{"compound": "N_ad on the (100) face of Rh", "system": "6 N* per cell, areal density 10.4 nm⁻², weakest-binding N at its minimum-energy site, other N* staying adsorbed", "method": "rev-vdW-DF2", "remark": "metastable, as a structure with two adatoms bonded lies lower", "vertical offset of N above the highest atoms of the clean substrate [Å]": 1.50, "minimum N–Rh interatomic distance [Å]": 1.88, "r(N···N) to the closest other N in the layer [Å]": 2.82, "QTAIM charge of N [e]": -0.62}
{"compound": "amorphous In-Ga-Zn-O (In:Ga:Zn = 4:1:1)", "system": "In atom (bonded to 5 O; 3.34 Å from the defect) at interstitial H (charge +1; as a hydroxyl; nearest metals Ga at 2.7 Å, Ga at 2.7 Å, In at 2.8 Å, In at 2.8 Å and In at 3.0 Å)", "method": "r2SCAN", "remark": "such values missed their lab check, which had only other elements; a learned potential made the glass", "¹¹⁵In quadrupole coupling C_Q (eQV_zz/h) [MHz]": 277, "electric-field-gradient (EFG) asymmetry η": 0.55}
{"compound": "scandium (11-20)", "space_group": "P6_3/mmc", "system": "16.7 Å slab model cut between planes separated by 1.67 Å, positions optimized in a (1×1) cell, scandium site 1.65 Å deeper than the outermost atom", "method": "r2SCAN", "remark": "a lower, probably false magnetic state was set aside", "outward relaxation relative to the bulk-terminated position [Å]": -0.05, "in-plane shift Δr_∥ from the bulk lattice site [Å]": 0.08, "closest Sc–Sc separation [Å]": 3.156}
{"compound": "amorphous InZnO_x (In/Zn = 5/1)", "system": "O atom (bonded to 3 In and 1 Zn at 2.01 to 2.31 Å), pristine, quenched model 3", "method": "r²SCAN with semicore states", "remark": "such values missed their lab check; a learned potential made the glass", "nuclear quadrupole coupling constant C_Q of ¹⁷O [MHz]": -1.76}
{"compound": "BSG dielectric containing four boron atoms per 15 silicon atoms (represented by Si30B8O72)", "system": "reaction Si-O + HCl → Si-Cl + H-O of one molecule with one Si-O bond, one site chosen for a low-lying TS, d(Si–O) = 1.62 Å, ∠Si–O–Si = 127°, 4 O on the attacked Si, 2 Si on the leaving O", "method": "transition-state theory on r²SCAN+rVV10", "remark": "not checked against measurements; the glass is a bond-switching model; rough, as the saddle's unstable mode wasn't resolved; no tunnelling or back reaction", "lg A at 25 °C (prefactor A in s⁻¹, incl. ZPVE contribution)": 11.0, "log10 of the reaction rate constant k in s⁻¹ at 400 °C, starting from the molecular precursor state beside the bond": 1.7, "common logarithm of the rate per bond in s⁻¹ at sorption equilibrium with 1 bar of gas at 400 °C": -1.5, "lg A at 400 °C (prefactor A in s⁻¹, incl. ZPVE contribution)": 11.1, "log10 of the reaction rate constant k in s⁻¹ at 900 °C, starting from the molecular precursor state beside the bond": 5.7, "common logarithm of the rate per bond in s⁻¹ at sorption equilibrium with 1 bar of gas at 900 °C": 1.4}
{"compound": "gas-phase abstraction Mo((CH3)3CN)2Cl2 + CH3 → Mo((CH3)3CN)2Cl + CH3Cl", "method": "transition-state theory with Eckart tunneling on r²SCAN-D4//ωB97X-D3(BJ)", "remark": "not checked against measurements", "log₁₀[k_∞(100 °C)/(cm³ molec⁻¹ s⁻¹)]": -23.4, "log₁₀[k_∞(200 °C)/(cm³ molec⁻¹ s⁻¹)]": -21.2, "log₁₀[k_∞(300 °C)/(cm³ molec⁻¹ s⁻¹)]": -19.7, "log₁₀[k_∞(400 °C)/(cm³ molec⁻¹ s⁻¹)]": -18.6}
{"compound": "t-HfO2 (101) slab in vacuum (P42/nmc, 6 cation layers)", "system": "indexed on a 3.6 × 3.6 × 5.2 Å cell, with 2 H2O taken up on each face, doped with 1 Si for Hf per 45 Å² cell, dopants in the outermost cation layer at the face with the lower vacuum level before doping", "method": "r²SCAN on r²SCAN+rVV10 geometries", "remark": "not checked against measurements; includes the doped film's leaving its phase; sensitive to the arrangement of H", "change in vacuum level difference upon doping (initially higher-E_vac face minus initially lower-E_vac face) [eV]": 1.65}
{"compound": "Zn2SnO4 (P4122) with a 3.12% Si fraction on the Zn sublattice (7.7×10²⁰ cm⁻³)", "system": "ordered array of neutral impurities, 4 nearest-neighbor O, pure host's r2SCAN lattice, local symmetry 2, spin-orbit coupling neglected", "method": "TASK on r²SCAN geometries", "remark": "not checked against measurements; another form is close in energy, and other methods may prefer it", "energy shift of the top of the valence band on doping, with the cores of the host atoms lined up [eV]": -0.024, "fraction of spectral weight preserved at the valence band edge [%]": 90, "Si character of the VBM [%]": 0.0, "shift of the conduction band minimum on doping, referenced to the host atomic cores [eV]": -0.170, "fraction of spectral weight preserved at the conduction band edge [%]": 97, "CBM weight on Si [%]": 0.9}